{"compound": "L21 TiRh2Mn", "method": "PET-OMat-S (machine-learned potential)", "lowest optical phonon at the zone centre (negative if imaginary) [cm⁻¹]": 154.3}
{"compound": "Cu4NH", "space_group": "P-43m", "system": "+2.4% biaxial strain in the (001) plane", "method": "PET-OMat-S (machine-learned potential)", "lowest optical phonon at the zone centre (negative if imaginary) [cm⁻¹]": 53.18}
{"compound": "AlN (aluminum nitride)", "method": "r2SCAN", "lowest optical phonon at the zone centre (negative if imaginary) [cm⁻¹]": 249.3, "mean electronic relative permittivity": 4.201, "experiment": "electronic permittivity = 4.6"}
{"compound": "Sc3InO6", "space_group": "R-3", "method": "PBE", "lowest optical phonon at the zone centre (negative if imaginary) [cm⁻¹]": 116.8}
{"compound": "GaLiAsCl", "space_group": "I2_12_12_1", "system": "(010) plane strained biaxially by +2%, remaining dimensions unchanged", "method": "PET-MAD-S 1.6+D3(BJ) (machine-learned potential)", "lowest optical phonon at the zone centre (negative if imaginary) [cm⁻¹]": 64.67}
{"compound": "O3-type sodium chromium disulfide", "system": "biaxially strained by -1% in the (0001) plane", "method": "PBEsol", "lowest optical phonon at the zone centre (negative if imaginary) [cm⁻¹]": 142.0}
{"compound": "wurtzite-derived zinc silicon nitride", "system": "(010) plane strained biaxially by +2%, remaining dimensions unchanged", "method": "PBE", "lowest optical phonon at the zone centre (negative if imaginary) [cm⁻¹]": 133.8, "mean electronic relative permittivity": 5.252, "long-wavelength refractive index (mean over directions)": 2.292, "experiment": "ZnSiN2 (Pna21): refractive index = 2.18 (film, at 676.4 nm, in the basal plane, TM guided mode, assumed to be n_y)"}
{"compound": "ZnFe2LiAs2", "space_group": "P4mm", "system": "+2% uniaxial deformation along [001], cell otherwise fixed", "method": "MACE-MPA-0 (machine-learned potential)", "lowest optical phonon at the zone centre (negative if imaginary) [cm⁻¹]": 98.83}
{"compound": "V3RuO8", "space_group": "Cmmm", "method": "PET-OMat-S (machine-learned potential)", "remark": "doubtful: it relaxed to a cell whose proportions differ from the given one's by over 8%", "lowest optical phonon at the zone centre (negative if imaginary) [cm⁻¹]": 169.5}
{"compound": "RuReV2", "space_group": "Fm-3m", "method": "MS2", "lowest optical phonon at the zone centre (negative if imaginary) [cm⁻¹]": 196.1}
{"compound": "B3P2As", "space_group": "Cmc2_1", "method": "SevenNet-l3i5 (machine-learned potential)", "lowest optical phonon at the zone centre (negative if imaginary) [cm⁻¹]": 119.8}
{"compound": "orthorhombic palladium disulfide", "method": "rVV10", "lowest optical phonon at the zone centre (negative if imaginary) [cm⁻¹]": 28.92}
{"compound": "Hf2Ba2Se3Te3", "space_group": "P-6m2", "method": "MACE-MPA-0 (machine-learned potential)", "lowest optical phonon at the zone centre (negative if imaginary) [cm⁻¹]": -50.60}
{"compound": "NiCo3", "space_group": "P2/m", "method": "EAM (force field)", "lowest optical phonon at the zone centre (negative if imaginary) [cm⁻¹]": 111.0}
{"compound": "Cd4RbP3", "space_group": "R-3m", "system": "in the KCd4P3 lattice", "method": "PET-OMat-S (machine-learned potential)", "lowest optical phonon at the zone centre (negative if imaginary) [cm⁻¹]": 41.17}
{"compound": "CuAlTe2", "space_group": "P3m1", "method": "MACE-MPA-0 (machine-learned potential)", "lowest optical phonon at the zone centre (negative if imaginary) [cm⁻¹]": 39.99}
{"compound": "NbPb2ScO6", "space_group": "Amm2", "system": "biaxially strained by -1% in the (001) plane", "method": "PBEsol", "lowest optical phonon at the zone centre (negative if imaginary) [cm⁻¹]": 50.63, "mean electronic relative permittivity": 6.320, "long-wavelength refractive index (mean over directions)": 2.514}
{"compound": "Pb2Fe2Lu", "space_group": "I4/mmm", "method": "SevenNet-0 (machine-learned potential)", "remark": "doubtful: it relaxed to a cell whose proportions differ from the given one's by over 8%", "lowest optical phonon at the zone centre (negative if imaginary) [cm⁻¹]": 52.73}
{"compound": "NaPO3 (sodium metaphosphate)", "space_group": "R3m", "method": "rev-vdW-DF2", "lowest optical phonon at the zone centre (negative if imaginary) [cm⁻¹]": -95.49}
{"compound": "CdZnSSe", "space_group": "Pmm2", "system": "+2.25% biaxial strain in the (100) plane, other dimensions held", "method": "Stillinger-Weber (force field)", "lowest optical phonon at the zone centre (negative if imaginary) [cm⁻¹]": 125.0}
{"compound": "H2NbBiO6", "space_group": "R-3", "method": "MACE-MPA-0 (machine-learned potential)", "lowest optical phonon at the zone centre (negative if imaginary) [cm⁻¹]": -1460}
{"compound": "Al6Ta2Nb", "space_group": "C222", "method": "MACE-MPA-0 (machine-learned potential)", "lowest optical phonon at the zone centre (negative if imaginary) [cm⁻¹]": -65.92}
{"compound": "Ba2SbNbTe6", "space_group": "P-3m1", "method": "PET-MAD-S 1.6 (machine-learned potential)", "lowest optical phonon at the zone centre (negative if imaginary) [cm⁻¹]": -74.20}
{"compound": "Ge3Si", "space_group": "P-4m2", "system": "+2% strain applied along the [001] axis", "method": "rev-vdW-DF2", "lowest optical phonon at the zone centre (negative if imaginary) [cm⁻¹]": 83.58}
{"compound": "ZnCdMg2O4", "space_group": "C2/m", "method": "PBEsol", "lowest optical phonon at the zone centre (negative if imaginary) [cm⁻¹]": 114.9, "mean electronic relative permittivity": 4.369, "long-wavelength refractive index (mean over directions)": 2.090}
{"compound": "cuprite-type silver oxide", "method": "PET-OMAD-S (machine-learned potential)", "lowest optical phonon at the zone centre (negative if imaginary) [cm⁻¹]": 26.05}
{"compound": "VPbO2Se", "space_group": "P4/mmm", "method": "PET-OMat-S (machine-learned potential)", "lowest optical phonon at the zone centre (negative if imaginary) [cm⁻¹]": -260.6}
{"compound": "B1 zinc oxide", "system": "+2% strain applied along the [110] axis", "method": "PW91", "lowest optical phonon at the zone centre (negative if imaginary) [cm⁻¹]": 174.6}
{"compound": "NbS2 (niobium disulfide)", "space_group": "P-3m1", "method": "PBE+D3(BJ)", "lowest optical phonon at the zone centre (negative if imaginary) [cm⁻¹]": 233.8}
{"compound": "WTiK2O6", "space_group": "P4/mmm", "method": "PET-OMat-S (machine-learned potential)", "lowest optical phonon at the zone centre (negative if imaginary) [cm⁻¹]": -344.6}
{"compound": "ZnCdSeTe", "space_group": "R3m", "system": "(10-10) plane strained biaxially by -3.6%, remaining dimensions unchanged", "method": "Stillinger-Weber (force field)", "lowest optical phonon at the zone centre (negative if imaginary) [cm⁻¹]": 69.55}
{"compound": "InAg", "space_group": "P-6m2", "system": "biaxially strained by +3% in the (0001) plane", "method": "PBEsol", "lowest optical phonon at the zone centre (negative if imaginary) [cm⁻¹]": 77.53}